1. Ti$_{5}$Sn$_{3}$ on top of Ge (110): r²SCAN interface energy E$_{int}$ 0.03 J/m²
2. C2/m Ca3V2O8(100) on P-31m SrSb2O6(10-11): r²SCAN+rVV10 work of separation W$_{sep}$ 1.32 J/m², d$_{min}$ (film–substrate) 1.96 Å, interface dipole (ID) -0.30 eV
3. Cmcm Sr2Ta2O7(010) on C2/m Sb2AsS2(20-1): r²SCAN+rVV10 with HSE06 band edges valence band offset of Sr$_{2}$Ta$_{2}$O$_{7}$ with respect to Sb$_{2}$AsS$_{2}$ -2.57 eV, conduction band offset of Sr$_{2}$Ta$_{2}$O$_{7}$ with respect to Sb$_{2}$AsS$_{2}$ 1.18 eV
4. amorphous Mg$_{0.8}$Zn$_{0.2}$O$_{0.73}$N$_{0.18}$/GaN interface: r²SCAN with hybrid band edges (remark: a learned potential made the glass) valence band offset of GaN with respect to Mg$_{0.8}$Zn$_{0.2}$O$_{0.73}$N$_{0.18}$ 0.576 eV
5. Ti5Si3 on InP(001): r²SCAN interface energy E$_{int}$ 0.09 J/m²
6. amorphous P$_{0.9}$Ga$_{0.1}$O$_{2.4}$/Ge interface: r²SCAN (remark: a learned potential made the glass; this method failed its lab check) volumetric mass density of the gate dielectric 2.085 g/cm^3, optical dielectric constant of the insulator 2.036
7. NiSi$_{2}$ on top of Si (110), with Se segregated at the interface: r²SCAN with HSE06 band edges (remark: this method failed its lab check) Schottky barrier Φ$_{n}$ 0.27 eV, Schottky barrier Φ$_{p}$ 0.85 eV
8. Si$_{3}$Ge (112) [diamond structure (110)]/La$_{4}$O$_{4}$Se$_{3}$ (110) heterojunction: r²SCAN+rVV10 with HSE06 band edges valence band offset of Si$_{3}$Ge with respect to La$_{4}$O$_{4}$Se$_{3}$ 1.48 eV, conduction band offset of Si$_{3}$Ge with respect to La$_{4}$O$_{4}$Se$_{3}$ 0.08 eV
9. arsenic replacing silicon at the interface between CoSi(001) and Si(001), 1.35×10¹⁴ per cm²: r²SCAN (remark: a nearly equal site gives another shift; an idealized interface; this method failed its lab check) electron barrier height 0.33 eV, hole Schottky barrier height 0.44 eV
10. monolayer SnO on As(0001): r²SCAN+rVV10 with HSE06 band edges (remark: this method failed a lab check: a barrier's change between two contacts, against spectra) Schottky barrier Φ$_{n}$ 2.018 eV, Schottky barrier Φ$_{p}$ 1.971 eV
11. GaP/Si(001) heterojunction with Li incorporated interstitially at the interface, 1.69×10¹⁴ per cm²: HSE06 ΔE (main interface site → interstitial site in Si interior) -0.01 eV, energy of an interstitial at the interface relative to the main interface site 0.00 eV, E$_{rel}$ of an interstitial in the GaP interior vs. the main interface site 0.37 eV
12. Li (110)/Al-terminated Ti$_{3}$AlC$_{2}$ (0001): r²SCAN+rVV10 work of separation W$_{sep}$ 1.89 J/m², adhesion energy W$_{ad}$ (capped at twice the metal's surface energy) 1.10 J/m², wetting angle θ 0 degrees, interfacial distance 2.25 Å
13. amorphous HfSiO$_{4}$–crystalline Hf$_{3}$AlC$_{4}$ interface, with 2 O/nm² at the interface: r²SCAN (remark: a learned potential made the glass) vacuum work function of the separated metal slab 4.478 eV, rigid work of separation 2.334 J/m²
14. SrTiO$_{3}$ (110)/CsS (011) heterojunction: r²SCAN+rVV10 with HSE06 band edges valence band offset of SrTiO$_{3}$ with respect to CsS -2.07 eV, conduction band offset of SrTiO$_{3}$ with respect to CsS -1.43 eV
15. Pd(001) on B2O3(01−11) (trigonal boria structure): r²SCAN+rVV10 interfacial distance 2.14 Å
16. V (110)/SrF$_{2}$ (110): r²SCAN+rVV10 interfacial distance 2.37 Å
17. TiAl (101)/Zr-terminated SrZrO$_{3}$ (101): r²SCAN+rVV10 with HSE06 band edges Schottky barrier Φ$_{n}$ 1.48 eV
18. amorphous Al0.7B0.3O1.5 on GaN: r²SCAN with hybrid band edges (remark: a learned potential made the glass; this method failed a lab check: barrier for electrons) conduction band offset of Al$_{0.7}$B$_{0.3}$O$_{1.5}$ with respect to GaN 3.351 eV
19. Pt$_{6}$Si$_{5}$ (001) on top of cubic GaN (110): r²SCAN+rVV10 d$_{min}$ (film–substrate) 1.79 Å, interface dipole (ID) 0.80 eV
20. Pnma SrCaSi(001) on C2/c Y2SiO5(11-1): r²SCAN+rVV10 work of separation W$_{sep}$ 1.24 J/m², d$_{min}$ (film–substrate) 2.19 Å, interface dipole (ID) 0.70 eV
21. Ge_Ga or Ge_In substitutional defect at the TiN(001)/In$_{0.5}$Ga$_{0.5}$As(001) interface, 1.44×10¹⁴ per cm²: r²SCAN (remark: an idealized interface; this method failed its lab check on Si and Ge) dopant energy at the interface relative to that in bulk In$_{0.5}$Ga$_{0.5}$As -0.41 eV
22. NiTe$_{2}$/PdS$_{2}$ monolayer contact: r²SCAN+rVV10 with HSE06 band edges (remark: this method failed a lab check: a barrier's change between two contacts, against spectra) Schottky barrier Φ$_{n}$ 0.637 eV, Schottky barrier Φ$_{p}$ 1.60 eV
23. SrTiO$_{3}$ (110)/Cu$_{2}$SnS$_{3}$ (010) heterojunction: r²SCAN+rVV10 with HSE06 band edges valence band offset of SrTiO$_{3}$ with respect to Cu$_{2}$SnS$_{3}$ -2.58 eV, conduction band offset of SrTiO$_{3}$ with respect to Cu$_{2}$SnS$_{3}$ 0.15 eV
24. NiSi$_{2}$ on top of Si (001), with Ti segregated at the interface: r²SCAN interface energy E$_{int}$ 0.35 J/m²
25. TiCu2Al on c-BN(001): r²SCAN with HSE06 band edges (remark: this method failed its lab check) Schottky barrier Φ$_{n}$ 3.48 eV, Schottky barrier Φ$_{p}$ 2.30 eV
26. In in place of Si at the interface of MoSi2(001) on Si(110), 1.59×10¹⁴ per cm²: HSE06 (remark: an idealized interface; the same calculation in r2SCAN failed its lab check) change in n-type Schottky barrier height (doped − undoped) 0.04 eV
27. ThSe (100) on top of K$_{2}$S (110): r²SCAN+rVV10 d$_{min}$ (film–substrate) 2.93 Å, interface dipole (ID) 1.37 eV
28. cubic CdS (100)/ZnP$_{2}$ (001) heterojunction: r²SCAN+rVV10 with HSE06 band edges valence band offset of CdS with respect to ZnP$_{2}$ -0.62 eV, conduction band offset of CdS with respect to ZnP$_{2}$ -0.63 eV
29. LaGa$_{2}$ on top of ZnS (001): r²SCAN interface energy E$_{int}$ -0.78 J/m²
30. I-43d Bi4Ge3O12(100) on Pnna GeAsSe(001): r²SCAN+rVV10 with HSE06 band edges valence band offset of Bi$_{4}$Ge$_{3}$O$_{12}$ with respect to GeAsSe -1.58 eV
31. F-43m TiNiSn(100) on C2/m Ga2O3(100): r²SCAN+rVV10 work of separation W$_{sep}$ 0.88 J/m², d$_{min}$ (film–substrate) 2.30 Å, interface dipole (ID) 0.07 eV
32. HfO$_{2}$ (010) (Pbca) on top of AlGaN$_{2}$ (100) [wurtzite (11-20)]: r²SCAN+rVV10 work of separation W$_{sep}$ 4.65 J/m², d$_{min}$ (film–substrate) 1.78 Å, interface dipole (ID) 0.74 eV